Simulation summary

| Formula | Space group | Case | Method | Remark | ΔE_sub [eV] |
|---|---|---|---|---|---|
| SnGeSiN4 | Cc, No. 9 | Nb(Sn), substituted fraction x = 1/4 | TPSS | doubtful: it includes the strain energy of another functional's geometry | -1.1 |
| Cs2YAgCl6 | Fm-3m | Zn substituting for Ag, 1 in 4 | DFT-LDA | doubtful: it includes the strain energy of another functional's geometry | 0.6 |
| NbC | F-43m, No. 216 | Al(Nb), substituted fraction x = 1/16 | TPSS | doubtful: it includes the strain energy of another functional's geometry | 0.5 |
| Al2InGaP3As | Cm | Zn substituting for Al (next to 2 As and 2 P), 1 in 12 | DFT (PBE) | doubtful | 1.3 |
| half-Heusler NiZnSb | - | Ag(Ni), substituted fraction x = 1/8 | DFT (PBE) | doubtful: it includes the strain energy of another functional's geometry | 1.0 |
| Ga3Al5P8 | P3m1 | Si substituting for P (next to 2 Al and 2 Ga), 1 in 16 | DFT (PBEsol) | - | 2.1 |
| Sc2InN3 | P-3m1 | Cd substituting for In, 1 in 6 | PW91 | doubtful: it includes the strain energy of another functional's geometry | 1.4 |
| ZrSe2 | P21/c, No. 14 | N(Se) (4-fold site), substituted fraction x = 1/16 | r2SCAN+rVV10 | doubtful: it includes the strain energy of another functional's geometry | 1.5 |
| Si4Ge3C | R3m, No. 160 | Sb(Si) (site 2 of 2), 1-in-16 doping, with +3% equibiaxial strain parallel to (111) | DFT (PBE) | doubtful: it includes the strain energy of another functional's geometry | 0.9 |
| Ge3Si | P3m1, No. 156 | Al(Ge) (site 5 of 9), substituted fraction x = 1/27 | DFT (PBE) | doubtful: it includes the strain energy of another functional's geometry | 0.3 |
| FePt2Ni | P4/mmm, No. 123 | Cu(Ni), substituted fraction x = 1/8 | DFT-LDA | not the ground state | 0.2 |
| Ta2Nb4C3 | Cm | Sn substituting for Ta (site 2 of 2), 1 in 6 | DFT-LDA | - | 2.7 |
| BaScGeH | P-6m2, No. 187 | Cs(Ba), substituted fraction x = 1/8 | DFT (r2SCAN) | - | 2.2 |
| TiMoCN | P3m1, No. 156 | In(Mo), substituted fraction x = 1/9 | DFT (PBEsol) | - | 2.7 |
| CdZn2S3 | R3, No. 146 | Cl(S) (site 4 of 4), substituted fraction x = 1/12 | PET-OMat-S (machine-learned potential) | - | 0.6 |
| Sn2GeSi5 | R3m, No. 160 | B(Si) (site 5 of 5), substituted fraction x = 1/20 | DFT (PBE) | - | 1.0 |
| RuNiAl4 | R-3m, No. 166 | Co(Ru), substituted fraction x = 1/4 | DFT (PBEsol) | - | -0.1 |
| GaAlN2 | Pmc21, No. 26 | Si(Ga), substituted fraction x = 1/8 | PBE+D3(BJ) | doubtful: it includes the strain energy of another functional's geometry | 0.7 |
| CdInAlO4 | Imma, No. 74 | Ga(Cd), substituted fraction x = 1/4 | DFT (PBEsol) | - | -0.3 |
| Li2Fe2CS | P4mm, No. 99 | As(C), substituted fraction x = 1/4 | DFT (PBEsol) | - | -1.4 |
| Y2CoAgSb2 | R3m, No. 160 | Au(Ag), substituted fraction x = 1/4 | PET-OMAD-S (machine-learned potential) | - | -0.7 |
| Sn5Ge2Si5 | Pmm2, No. 25 | As(Si) (site 4 of 5), substituted fraction x = 1/10 | vdW-DF-cx | doubtful: it includes the strain energy of another functional's geometry | 0.2 |
| In3ScAl2N6 | P31m | Sn substituting for In, 1 in 9 | AM05 | doubtful: it includes the strain energy of another functional's geometry | 0.8 |
| MgZnAl4S8 | I-4m2, No. 119 | Pb(Al), substituted fraction x = 1/8 | DFT (PBEsol) | - | 3.1 |
| InAs | - | Pb(In), substituted fraction x = 1/16 | r2SCAN+rVV10 | doubtful: it includes the strain energy of another functional's geometry | 1.4 |
| WMoS4 | P-6m2, No. 187 | vanadium atom occupying a tungsten lattice site, substituted fraction x = 1/4 | DFT (PBE) | doubtful: it includes the strain energy of another functional's geometry | -0.1 |
| CdTe | C2, No. 5 | Bi(Cd) (site 2 of 2), 1-in-12 doping, with -1.5% equibiaxial strain parallel to (10-10) | PET-MAD-S 1.6 (machine-learned potential) | - | 1.3 |
| GeSi3 | R-3m | Sb substituting for Ge, 1 in 8 | MACE-MPA-0 (machine-learned potential) | - | 0.6 |
| ε-MoO3 | - | P(O) (site 2 of 3), substituted fraction x = 1/24 | rVV10 | - | 4.7 |
| BN | Fmm2 | C substituting for N, under +0.75% of biaxial strain in the (010) plane, 1 in 12 | SevenNet-0 (machine-learned potential) | doubtful: it includes the strain energy of another functional's geometry | 3.9 |
| MnTe | P63/mmc | Ni substituting for Mn, 1 in 18 | MACE-MPA-0 (machine-learned potential) | - | 0.2 |
| Mg2SnSiN4 | C2, No. 5 | Ge(Si), substituted fraction x = 1/4 | DFT (PBEsol) | - | 2.3 |